DFT results

We ran DFT (r2SCAN) on Rb2PaOs3O12 (C2) and found that its magnitude of the Os spin magnetic moment with spin-orbit coupling is 0.59 Bohr magnetons.
We ran DFT (r2SCAN) on Hf2ZnGa (Amm2) and found that its absorption cross section per unit volume of a small sphere in water from 400 to 700 nm is 19 μm²/μm³ and its absorption cross section per unit volume of a small sphere in water from 700 to 1350 nm is 7.6 μm²/μm³.
We ran DFT (r2SCAN) on Sr2InGa7 (P-4m2) and found that its ⟨V_Bader⟩(Sr) is 19.8 Å3, its ⟨V_Bader⟩(In) is 24.8 Å3 and its ⟨V_Bader⟩(Ga) is 22.1 Å3.
We ran DFT (r2SCAN) on ordered Mg1.5Zn3.5Ga (R-3m) and found that its absorption cross section per unit volume of a small sphere in water from 400 to 700 nm is 6.3 μm²/μm³ and its absorption cross section per unit volume of a small sphere in water from 700 to 1350 nm is 1.7 μm²/μm³.
When Zn2CoF6 (C2/c) is calculated with r2SCAN+U, the 3d-projected electron count per Zn site in the occupied bands is 10, the centroid of the occupied Zn 3d PDOS (E_VBM = 0) is -4.10 eV, the 3d-projected electron count per Co site in the occupied bands is 7.1, the centroid of the occupied Co 3d PDOS (E_VBM = 0) is -2.04 eV, the 2p-projected electron count per F site in the occupied bands is 5.8 and the centroid of the occupied F 2p PDOS (E_VBM = 0) is -3.74 eV.
When Sr3Pd2O6 (C2/c) is calculated with DFT (r2SCAN), the G is 53.2 GPa, the Young's modulus is 137 GPa, the ν is 0.29, the crystallographic density Dx is 6.12 g/cm^3, the B is 107 GPa and the universal elastic anisotropy index is 0.21.
We ran DFT (r2SCAN) on Sc4PdGa3 (Pmm2) and found that its ħω_p (intraband, unscreened) is 3.02 eV, its lowest principal unscreened plasma frequency is 1.76 eV, its lowest plasmon energy ħω_pl is 13.73 eV, its −Re(ε)/Im(ε) at a wavelength of 633 nm is 0.28, its percentage of solar radiation absorbed by an opaque slab is 43 % and its T_vis of a 10 nm film is 34 %.
When Sc2Cu (Cmcm) is calculated with DFT (r2SCAN), the spectral extent of optical hyperbolicity is 0.00 eV and the mean ε2 over 800–2500 nm (interband only, no Drude term) is 32.
We ran DFT (r2SCAN) on Ca2LaPd9 (R-3m) and found that its Bader partial charge averaged over Ca sites is 1.39 e, its Bader partial charge averaged over La sites is 1.68 e and its Bader partial charge averaged over Pd sites is -0.49 e.
We ran DFT (r2SCAN) on PdUSe3 (Pnma) and found that its plasma frequency is 0.35 eV, its Fermi velocity vF (rms) is 1.49 ×10⁵ m/s, its ρ·λ is 658 ×10⁻¹⁶ Ω m², its lowest Drude plasma frequency is 0.28 eV, its largest principal plasma frequency is 0.38 eV and its ρλ along the most favorable axis is 556 ×10⁻¹⁶ Ω m².
We ran DFT (r2SCAN) on Co3Ta2Se8 (Pbam) and found that its Bader partial charge averaged over Co sites is 0.48 e, its Bader partial charge averaged over Ta sites is 1.71 e and its Bader partial charge averaged over Se sites is -0.61 e.
When Y3Ga2Sn2 (Immm) is calculated with DFT (r2SCAN), the interband imaginary permittivity ε″ at 0.5 eV is 34, the interband imaginary permittivity ε″ at 0.75 eV is 17, the interband imaginary permittivity ε″ at 1 eV is 12, the interband imaginary permittivity ε″ at 1.25 eV is 11, the interband imaginary permittivity ε″ at 1.5 eV is 15 and the interband imaginary permittivity ε″ at 2 eV is 22.
We ran r2SCAN+rVV10 on Rb2BaSnTe4 (I-42m) and found that its Ba quadrupolar coupling constant CQ (absolute value) is 55.4 MHz, its highest Ba NQR frequency is 27.7 MHz, its Vzz at the Sn nucleus is 0.036 ×10²¹ V/m², its electric field gradient asymmetry η at the tin nucleus is 0.00, its Vzz at the Te nucleus is 55.2 ×10²¹ V/m² and its electric field gradient asymmetry η at the tellurium nucleus is 0.14.
We ran r2SCAN+rVV10 on CuGaICl3 (P1) and found that its calculated minimum vertical gap between the valence and conduction bands is 2.35 eV and its calculated band gap including spin-orbit coupling is 2.34 eV.
When NH4Mg(HSO4)(SO4)·2H2O (P-1) is calculated with r2SCAN+rVV10, the atomic volume is 9.0 Å³ per atom.
When Sr2Ag2Al3 (C2/m) is calculated with DFT (r2SCAN), the ħω_p (intraband, unscreened) is 4.27 eV, the lowest principal unscreened plasma frequency is 3.52 eV, the lowest plasmon energy ħω_pl is 10.47 eV, the −Re(ε)/Im(ε) at a wavelength of 633 nm is 0.32, the percentage of solar radiation absorbed by an opaque slab is 41 % and the T_vis of a 10 nm film is 28 %.
When La3Np2O10 (P-1) is calculated with r2SCAN+U, the ⟨V_Bader⟩(La) is 17.8 Å3, the ⟨V_Bader⟩(Np) is 14.4 Å3 and the ⟨V_Bader⟩(O) is 13.2 Å3.
We ran DFT (r2SCAN) on Fe3Pt12Ga (P4/mmm) and found that its ⟨V_Bader⟩(Fe) is 9.5 Å3, its ⟨V_Bader⟩(Pt) is 16.4 Å3 and its ⟨V_Bader⟩(Ga) is 10.3 Å3.
When FePdPt2 (P4/mmm) is calculated with DFT (r2SCAN), the Fermi-level DOS including spin-orbit effects is 0.70 per eV per atom.
We ran r2SCAN+SOC on RhVO4 (Cmcm) and found that its hole-band spin splitting is 0.00 meV, its valence-band spin-splitting coefficient α is 0.00 eV Å, its magnitude of the conduction-band spin splitting is 0.00 meV and its conduction-band spin-splitting coefficient α is 0.00 eV Å.
When Hf2RhAu (C2/m) is calculated with DFT (r2SCAN), the N(EF) is 0.51 per eV per atom.
We ran r2SCAN+rVV10 on Rb4CeAc3S8 (R-3m) and found that its calculated bandgap is 1.06 eV.
When C4HF3N2O (P21/c) is calculated with r2SCAN+rVV10, the effective mass of electrons is 4.00 m_0.
We ran DFT (r2SCAN) on SrPd2Ge (R-3m) and found that its 4d-projected electron count per Pd site in the occupied bands is 9.4, its barycentre of the filled part of the Pd 4d band referenced to the Fermi energy is -3.24 eV, its 4s-projected electron count per Ge site in the occupied bands is 1.5, its barycentre of the filled part of the Ge 4s band referenced to the Fermi energy is -8.99 eV, its 4p-projected electron count per Ge site in the occupied bands is 3.2 and its barycentre of the filled part of the Ge 4p band referenced to the Fermi energy is -3.12 eV.